monoclinic Mg2Ge2As3P (C2, #5), electrons by HSE06 + SOC -> S at carrier concentration 1e+18 cm⁻³ and T = 600 K -570 μV K⁻¹, S at carrier concentration 1e+19 cm⁻³ and T = 600 K -387 μV K⁻¹, S at carrier concentration 1e+20 cm⁻³ and T = 600 K -241 μV K⁻¹, S at carrier concentration 1e+21 cm⁻³ and T = 600 K -110 μV K⁻¹
Li2MnSiO4 (Pmn21) by r2SCAN+U -> √⟨u²⟩ per Cartesian component for Li at 298 K 0.102 Å, √⟨u²⟩ per Cartesian component for Mn at 298 K 0.088 Å, √⟨u²⟩ per Cartesian component for Si at 298 K 0.069 Å, √⟨u²⟩ per Cartesian component for O at 298 K 0.085 Å
tetragonal Ga2Hf (I41/amd, #141) by r2SCAN + SOC (remark: The undoped crystal's own electrons and holes change the coefficient by 10 μV/K or more up to 10²¹ per cm³ at 300 K, up to 10²¹ at 600 K and up to 10²¹ at 900 K, and the second set's often at heavier doping and lower temperature too. Those values hang on the overlap, and on giving electrons and holes the same relaxation time. HSE06 gives these bands no gap) -> σ_aa/τ at zero doping and T = 300 K 370 ×10¹⁸ per Ω m s, σ_aa/τ at zero doping and T = 600 K 370 ×10¹⁸ per Ω m s, σ_aa/τ at zero doping and T = 900 K 370 ×10¹⁸ per Ω m s, undoped electrical conductivity over relaxation time along the c axis at 300 K 240 ×10¹⁸ per Ω m s, undoped electrical conductivity over relaxation time along the c axis at 600 K 240 ×10¹⁸ per Ω m s, undoped electrical conductivity over relaxation time along the c axis at 900 K 230 ×10¹⁸ per Ω m s
tetragonal Ag2Sr2SeSF2 (P4mm, #99) by DFT (r2SCAN) -> NLO coefficient d_powder 1.40 pm/V, largest second-harmonic generation d coefficient for all-parallel polarisations 1.67 pm/V, Miller's ratio 0.024 pm/V
orthorhombic ZnSrBaP2 (Cmc21, #36) by r2SCAN+rVV10 -> volume 26.5 Å^3/atom
hexagonal PbCuY (P63mc, #186), holes by r2SCAN + SOC (remark: The undoped crystal's own electrons and holes change the coefficient by 10 μV/K or more up to 10²⁰ per cm³ at 300 K, up to 10²⁰ at 600 K and up to 10²¹ at 900 K, and the second set's often at heavier doping and lower temperature too. Those values, of which some even have their sign reversed, hang on the overlap, and on giving electrons and holes the same relaxation time. r2SCAN can close a real gap. HSE06 gives these bands no gap) -> S at carrier concentration 1e+18 cm⁻³ and T = 600 K -29 μV K⁻¹, S at carrier concentration 1e+19 cm⁻³ and T = 600 K -29 μV K⁻¹, S at carrier concentration 1e+20 cm⁻³ and T = 600 K -28 μV K⁻¹, S at carrier concentration 1e+21 cm⁻³ and T = 600 K 16 μV K⁻¹
BaSc2(P2O7)2 (P-1) by DFT (r2SCAN) -> heat capacity per unit mass at constant volume and 298 K 0.587 J g⁻¹ K⁻¹
trigonal MoW2Te6 (P3m1, #156) by r2SCAN and r2SCAN+rVV10 -> (n³r)_max 6.41 pm/V, maximum electro-optic figure of merit n³r/ε (ε along the field) 0.93 pm/V